At the MACE-MPA-0 (machine-learned potential) level, MoRu3RhAl3 (Amm2) shows a shear modulus (Hill average) of 108.5 GPa, a Young's modulus (Hill average) of 282.0 GPa, a Poisson's ratio (Hill average) of 0.300, a longitudinal speed of sound in a polycrystal of 6.630 km/s, a transverse speed of sound in a polycrystal of 3.546 km/s and an elastic Debye temperature of 488.9 K.
According to GAM, RbBaSb (P6_3/mmc) has a shear modulus (Hill average) of 10.21 GPa, a Young's modulus (Hill average) of 25.65 GPa, an elastic constant C11 of 31.14 GPa, an elastic constant C12 of 15.53 GPa, an elastic constant C13 of 10.20 GPa and an elastic constant C33 of 25.41 GPa.